Calculated properties

r2SCAN predicts that Ni₁₅CuSb₄ (P4/mmm) has a theoretical density of 9.74 g/cm3, a decomposition energy ΔE_d (compound minus competing phases) of 35 meV per atom, a cohesive energy of the solid of 4.26 eV per atom and a N(E_F) of 0.52 per eV per atom. r2SCAN gives Ti₃Ru₆AlSi₂ (Immm) a K_0 of 250 GPa. HSE06 predicts that B₄As₃P (Pmn2₁) has a formation energy from the elements of -0.19 eV per atom. r2SCAN+rVV10 gives a neutral vacant Bi site (VBi) in CsNaBiS₂ (Pc) a change in net spin moment caused by a single vacancy of 1 Bohr magnetons. r2SCAN gives the (012) face of TaCoSi (Pnma) (without spin polarization) a surface energy σ of 3.03 J m-2. HSE06 predicts that PbAlVO₅ (P3₁) has a calculated bandgap energy of 4.24 eV. r2SCAN gives the (01-13) surface of GeSi3 (P-3m1) a surface energy σ of 1.35 J m-2. r2SCANh predicts that Na2BaCuGaSi3 (Pmn21) has a calculated minimum vertical gap between the valence and conduction bands of 0.95 eV, a calculated E_g^SOC of 0.87 eV, a theoretical density of 3.52 g/cm3 and a decomposition energy ΔE_d (compound minus competing phases) of 20 meV per atom. r2SCAN gives tricalcium tellurate (Ca₃TeO₆) (R3̄) a calculated bandgap energy of 3.87 eV. r2SCAN gives the (11-24) surface of CrAs (P63/mmc) a work function of 4.59 eV. the study of a defect (r2SCAN+rVV10, against HSE06's band edges) predicts that Se-site N (NSe) in Be₄TeSe₃ (Pmn2₁) has a defect formation energy at mid-gap under the most favorable growth conditions of 0.68 eV. r2SCANh gives La₈Ti₇IrNb₇WO₄₈ (P1) a calculated E_g^SOC of 1.68 eV. the study of adsorption in HSE06+D4 (starting from r2SCAN+rVV10's structures) predicts that the (102) face of MgBeTe₂ (I4̄2d) (slab: large) has an adsorption energy E_ads of CO calculated using HSE06 with the D4 dispersion correction of -0.83 eV. HSEsol gives NbRuBi (F4̄3m) a net magnetization of 0.00 Bohr magnetons per atom. r2SCAN predicts that Pr₇Ni₂₉Ru₆ (P6̄) (remark: 4f moments left out) has a maximum local moment m_max of 0.90 Bohr magnetons, a μ_0M_s of 0.32 T, a Fermi-level spin polarization magnitude of 29 % and a FM stabilisation energy against the most favourable competing order of 9.3 meV per magnetic atom. r2SCAN+rVV10 predicts that chalcopyrite cadmium tin diarsenide has a Wulff shape elongation of 1.02, an equilibrium crystal shape (ECS) flatness of 1, a mean surface energy of the equilibrium morphology of 0.71 J m-2, a 5 nm particle formation energy of -0.026 eV per atom and a Wulff shape sphericity Ψ of 0.97. r2SCAN predicts that the (001) surface of CdSiI2F4 (I-4) has a surface energy σ of 0.01 J m-2. r2SCAN predicts that the (100) face of Gd₇TiV₇SiO₃₂ (Fmm2) has a surface energy σ of 0.58 J m-2. In experiments on MnSn2 (I4/mcm), the formation enthalpy is -27.4 kJ/mol (tetragonal, 298 K). r2SCAN predicts that MnSn2 (I4/mcm) has a formation energy from the elements of 0.01 eV per atom. PBE0 gives NdAsO4 (P21/c) a V/N of 13.3 Å³/atom. r2SCAN+rVV10 gives Ag5Bi4Se4S5 (I4/mmm) a calculated bandgap energy of 0.00 eV. RPBE gives the (100) surface of rock-salt ZrC (Fm-3m) (slab: large) a RPBE adsorption energy of H of -0.47 eV. r2SCAN predicts that Zr₂SnSi₃ (Cmcm) has a formation energy from the elements of -0.54 eV per atom. derived from HSE06, and from the study of self-trapping (r2SCAN, with the carrier's self-interaction removed), with any spin-orbit correction gives KLiGe₂O₅ (P2₁/c) a calculated separation of the self-trapped hole level from the CBM (any SOC correction included in the gap) of 2.65 eV. HSE06+D3 gives RbNaLiCuTe₂ (P4̄m2) a calculated minimum vertical gap between the valence and conduction bands of 2.22 eV, a calculated E_g^SOC of 1.94 eV, a theoretical density of 4.86 g/cm3 and a decomposition energy ΔE_d (compound minus competing phases) of 23 meV per atom. r2SCAN predicts that HoPdSb (F-43m) has a modulus of rigidity of 50 GPa and an E-modulus of 127 GPa. PBEsol predicts that Nb₆Hg₂Zn (I4/mmm) has a V/N of 17.8 Å³/atom. r2SCAN gives TiFeCoSi (R3̄m) a modulus of rigidity of 132 GPa and an E-modulus of 327 GPa. r2SCAN predicts that the (110) face of Cs₂CuBi (Cmcm) has a surface energy σ of 0.24 J m-2. HSE06 predicts that Rb2Mg2BrCl5 (P4/mmm) has a calculated minimum vertical gap between the valence and conduction bands of 5.41 eV. r2SCAN predicts that the (112̄0) face of YAgCdF₆ (P6̄) has a surface energy σ of 0.62 J m-2. r2SCAN gives Bi₄AuMo₂ReO₁₆ (P1) a theoretical density of 7.98 g/cm3, a decomposition energy ΔE_d (compound minus competing phases) of 32 meV per atom and a cohesive energy of the solid of 4.80 eV per atom.